Task: estimate the PBEsol result for Zn₂ScPd₂ (C2/m, #12).
Answer: mean distance from the Zn site to its 14 nearest neighbours 2.937 Å